First-principles data

When a neodymium monotelluride (100)/copper indium telluride (110) Schottky contact, fit 2 is calculated with r2SCAN+rVV10 with HSE06 band edges (remark: this method failed a lab check: a barrier's change between two metals on one substrate; 4f levels left out), the barrier height Φ_Bn is 0.0674 eV and the barrier height Φ_Bp is 0.764 eV.
We ran r2SCAN+rVV10 on copper(001) on rock salt-structured tantalum carbide (001) and found that its W_sep is 2.53 J/m^2, its work of adhesion (capped at twice the metal surface energy) is 2.53 J/m^2, its contact angle is 75.2 degrees and its interfacial separation is 2.28 Å.